Calculated properties

compound; symmetry; theory; E_surf [J m⁻²]
Li₃Pd₂Be₁₃(10-11); P-6m2; DFT (PBEsol); 2.00